First-principles data

compound; symmetry; system; theory; result
InGa2N3; P3m1, no. 156; As on the N site (next to 1 Ga and 3 In), substitution level 1/12; PW91; computed gap between filled and empty levels 0.000 eV
YbSi; Cmcm, no. 63; neutral vacancy on the Yb sublattice, supercell size: 32 atoms, chemical potential limit: Si-rich; PBEsol; formation energy 1.4 eV